Simulation summary

formula, symmetry, functional, theoretical band gap E_g [eV]
Cs₂HfI₂Br₄, I4/mmm, HSE06, 3.61
Sr(AsF₃)(AsF₆)₂, P2₁2₁2₁, r2SCAN, 6.28
C₁₂H₁₀BrN₃O₂S, P-1, r2SCAN+rVV10, 1.98
Ra₂H₂Po, I4/mmm, HSE06, 2.23
Zr₄O₅N₂, P1, r2SCAN, 2.55
Cd2GeSiP4, I-4, GW (G0W0 from r2SCAN), 2.16
Mg₃Ni₃MnO₈, R-3m, HSE06, 3.45
BiP₅, P2₁/m, HSE06, 0.00
La₃RhTe₂, I4/mmm, HSE06, 0.00
Cs₅SiP₃, Pnma, r2SCAN+rVV10, 1.07
Rb₃K₃PuBr₈, R-3m, HSE06, 1.31
Y₄N₃F, Cmmm, HSE06, 0.00
Ba₅Y₂Al₂ZrO₁₃, P6₃/mmc, HSE06, 3.94
CaZr2F10, C2/c, HSE06, 8.20
CaAu₄Zn, Cmcm, HSE06, 0.00
CsCu₂PdCl₈, C2/m, HSE06, 0.51
Nb₄CoAs, P4/mcc, r2SCAN, 0.00
Mg₄As₂O, I4/mmm, r2SCAN, 1.67
LaMgCo, P-1, r2SCAN, 0.00
Ca6PtO8, Fm-3m, HSE06, 3.59
KPdBrF₂, Cmcm, HSE06, 0.00
RbCuScTe₃, Cmcm, HSE06, 0.00
Na₂SrI₂Br₂, C2/m, HSE06, 4.26